DFT results

1. Sr3MgFe2O9 in P-3m1: GGA-PBEsol net magnetic moment 0.0 μB per atom
2. Al4PdGd2Si2 in I4/mmm, no. 139: r²SCAN net magnetic moment 1.6 μB per atom
3. Ni5Ag3 in Fmmm: r²SCAN net magnetic moment 0.4 μB per atom
4. CsRbIrCl4Br2 in I-4m2, +2.4% biaxial strain in the (001) plane: AM05 net magnetic moment 0.1 μB per atom